ωB97M-V/SMD//B3LYP-D4 predicts that the aqueous cleavage of the Si-O bond of Si(OH)3-OSiH3 (a cluster model of SiO2) by HF2⁻ with NH4⁺ (3 further explicit waters, etchant at 1 mol/L, its parts already together, associative path) (remark: this method missed its lab check; in ωB97M-V/SMD it lies below a neighboring minimum, so is no barrier from that side) has a Gibbs energy of the second transition state relative to the separated reactants (H transfer, 25 °C) of 32.2 kJ/mol.
HISS gives oxygen interstitial defect in a-In-Ga-O, In/Ga = 2/1 (at a site where it rests at charge 0 as a peroxide ion, with O bonded to In at 2.18 Å, In at 2.23 Å, In at 2.26 Å, and O bonded to In at 2.17 Å, In at 2.43 Å, In at 2.56 Å) (remark: a learned potential made the glass; not checked against measurements, and a related check on crystals missed; one site in one model) a transition level below conduction band (0/-2) of 1.30 eV and a transition level above valence band (0/-2) of 2.22 eV.